Computed values

PBEsol gives a Nb atom occupying a Ta lattice site in cubic KTaO3 (on 1 of 8 sublattice sites) a substitution energy of 0.61 eV.

MACE-MPA-0 (machine-learned potential) gives a Ga atom occupying a Cu lattice site in CaCuH3 (Pm-3m) (on 1 of 8 sublattice sites) a substitution energy of 1.90 eV.

PET-MAD-S 1.6 (machine-learned potential) gives a S atom occupying a Se lattice site in rock-salt PbSe (Fm-3m) (on 1 of 16 sublattice sites) a substitution energy of 0.00 eV.

PBE predicts that Ti substituting for Ta (next to 6 C) in TaMoCN (P3m1) (1 in 8) has a substitution energy of -0.42 eV.

r2SCAN gives a Cu atom occupying a Cd lattice site in CdS (R3m) (-0.75% biaxial strain in the (111) plane, 1/16 doping) a substitution energy of 1.74 eV.

SevenNet-l3i5+D3(BJ) (machine-learned potential) predicts that an As atom occupying a Se lattice site in Mo2SeTe3 (P3m1) (on 1 of 4 sublattice sites) has a substitution energy of 0.71 eV.

r2SCAN predicts that a Ti atom occupying a Ga lattice site in Ag2InGaTe4 (I-4) (on 1 of 5 sublattice sites) has a substitution energy of -0.33 eV.

PBEsol gives a Na atom occupying a K lattice site in KLaF4 (Pmn21) (on 1 of 4 sublattice sites) a substitution energy of 0.24 eV.

PET-OMAD-S (machine-learned potential) gives a B atom occupying a Si lattice site (site 1 of 5) in SnSi5C6 (P3m1) (on 1 of 15 sublattice sites) a substitution energy of 1.96 eV.

SevenNet-0+D3(BJ) (machine-learned potential) predicts that an As atom occupying an O lattice site (7-fold site) in Cs2RbTaO8 (I-42m) (on 1 of 16 sublattice sites) has a substitution energy of 1.94 eV.

PBEsol predicts that a Sb atom occupying a Sn lattice site (site 1 of 2) in Sn2Si3GeN8 (Pm) (on 1 of 4 sublattice sites) has a substitution energy of 1.70 eV.

PBE gives Bi substituting for Si (site 3 of 4) in SnSi4C5 (R3m) (1 in 16) (remark: doubtful: it includes the strain energy of another functional's geometry) a substitution energy of 5.29 eV.